Simulation summary

4Hb-tantalum disulphide, (11-20) biaxial strain, ε = -1.5% by HSE03 -> theoretical VBM–CBM gap 0.00 eV
AgCuZnSiSe4 (I-4) by TASK -> theoretical VBM–CBM gap 1.75 eV
VCr3Se3S3 (P1) by GAM (remark: not the ground state) -> average volume per atom 20.1 Å³/atom
TiSi3C4 (Pmm2), +1% biaxial strain in the (001) plane, other dimensions held by DFT-PBEsol -> ε(0) 15.2